Simulation summary

When triclinic K6In2NHS5 in P1, no. 1 is calculated with r²SCAN+rVV10, the compression modulus is 22 GPa.